Simulation summary

lautite (CuAsS) in Pnma, (010) surface, 3.8 Å film / PBEsol / mean distance to the nearest neighbour 2.209 Å / distance between the film's outermost nuclei 2.113 Å / shortest distance between two atoms 2.189 Å
hexagonal CdTe, (10-10)-oriented surface, 4.0 Å thick layer / PBEsol / mean distance to the nearest neighbour 2.755 Å / distance between the film's outermost nuclei 2.091 Å / shortest distance between two atoms 2.755 Å
MgCd2ZnS4 in P3m1, No. 156, (11-20)-oriented surface, 4.0 Å thick layer / PBEsol / mean distance to the nearest neighbour 2.354 Å / distance between the film's outermost nuclei 2.530 Å / shortest distance between two atoms 2.247 Å
MoP, (11-20) film, about 10 Å thick, with C for the outermost P / PBE / mean distance to the nearest neighbour 2.285 Å / height between the outermost atoms 7.537 Å / distance from a replaced site to the nearest atom of the rest of the film 2.056 Å
Sn3SSe2 in P-3m1, No. 164, (10-10)-oriented surface, 3.6 Å thick layer / PBEsol / mean distance to the nearest neighbour 2.646 Å / distance between the film's outermost nuclei 3.145 Å / shortest distance between two atoms 2.573 Å
K3SbS4 in I-43m, (001) surface, 19.2 Å film / PBEsol / mean distance to the nearest neighbour 2.648 Å / distance between the film's outermost nuclei 17.88 Å / shortest distance between two atoms 2.342 Å
AgAlTe2 in I-42d, (110) surface, 13.2 Å film / LDA / mean distance to the nearest neighbour 2.606 Å / distance between the film's outermost nuclei 12.06 Å / shortest distance between two atoms 2.509 Å
Sb2Se3 in Pnma, No. 62, sheet, 2 ML / PBE+D3(BJ) / mean distance to the nearest neighbour 2.677 Å / height between the outermost atoms 11.23 Å / mean spacing of the layers 5.963 Å
Ta2O5 in Cmmm, No. 65, (110)-oriented surface, 3.7 Å thick layer / PBE / mean distance to the nearest neighbour 1.897 Å / distance between the film's outermost nuclei 2.338 Å / shortest distance between two atoms 1.827 Å
Co3Ni2Si10 in C2/m, No. 12, (100)-oriented surface, 10.9 Å thick layer / r2SCAN / mean distance to the nearest neighbour 2.271 Å / distance between the film's outermost nuclei 9.627 Å / shortest distance between two atoms 2.227 Å
w-BN in P63mc, (10-10) surface, 8.8 Å film / PBE / mean distance to the nearest neighbour 1.503 Å / distance between the film's outermost nuclei 7.259 Å / shortest distance between two atoms 1.394 Å
α-quartz SiO2 in P3221, (0001) surface, 9.1 Å film / r2SCAN / mean distance to the nearest neighbour 1.584 Å / distance between the film's outermost nuclei 8.216 Å / shortest distance between two atoms 1.513 Å
Ga3P2As in Imm2, No. 44, (010)-oriented surface, 17.8 Å thick layer / PBE / mean distance to the nearest neighbour 2.390 Å / distance between the film's outermost nuclei 16.23 Å / shortest distance between two atoms 2.355 Å
PdSn4, (110) film, ~8 Å thick, outermost Sn replaced by Pb / PBEsol / mean distance to the nearest neighbour 2.702 Å / height between the outermost atoms 7.551 Å / distance from a replaced site to the nearest atom of the rest of the film 2.851 Å
Co2HfSi2 in I4/mmm, No. 139, (100)-oriented surface, 3.7 Å thick layer / PBEsol / mean distance to the nearest neighbour 2.303 Å / distance between the film's outermost nuclei 2.499 Å / shortest distance between two atoms 2.206 Å
Ag2CuAl in P3m1, No. 156, (11-20)-oriented surface, 5.7 Å thick layer / PBEsol / mean distance to the nearest neighbour 2.517 Å / distance between the film's outermost nuclei 4.145 Å / shortest distance between two atoms 2.393 Å
NiCuSb2 in P-3m1, No. 164, (11-20)-oriented surface, 4.0 Å thick layer / r2SCAN / mean distance to the nearest neighbour 2.467 Å / distance between the film's outermost nuclei 2.335 Å / shortest distance between two atoms 2.449 Å
rock-salt LaSb in Fm-3m, (001) surface, 19.4 Å film / PBEsol / mean distance to the nearest neighbour 3.195 Å / distance between the film's outermost nuclei 16.21 Å / shortest distance between two atoms 3.140 Å
SnSb2Te4 in R-3m, sheet, 2 layers / r2SCAN+rVV10 / mean distance to the nearest neighbour 3.059 Å / height between the outermost atoms 25.20 Å / mean spacing of the layers 14.12 Å
Pt3TeS2Se3, sheet / PBEsol / mean distance to the nearest neighbour 2.456 Å / height between the outermost atoms 2.795 Å / lattice constant a 6.375 Å / mean distance from S to its 3 nearest neighbours 2.396 Å / mean distance from Te to its 3 nearest neighbours 2.637 Å
β-Si3N4 in P6_3/m, No. 176, (0001)-oriented surface, 7.3 Å thick layer / PBEsol / mean distance to the nearest neighbour 1.681 Å / distance between the film's outermost nuclei 6.394 Å / shortest distance between two atoms 1.609 Å
RuSeTe in Pmn2_1, No. 31, (100)-oriented surface, 3.9 Å thick layer / PBE / mean distance to the nearest neighbour 2.403 Å / distance between the film's outermost nuclei 2.716 Å / shortest distance between two atoms 2.342 Å
MgCd3S4 in P21/m, (010) surface, 3.8 Å film / PBEsol / mean distance to the nearest neighbour 2.447 Å / distance between the film's outermost nuclei 2.194 Å / shortest distance between two atoms 2.393 Å
Co3Pd in Pmmm, No. 47, (110)-oriented surface, 8.3 Å thick layer / PBEsol / mean distance to the nearest neighbour 2.413 Å / distance between the film's outermost nuclei 6.400 Å / shortest distance between two atoms 2.334 Å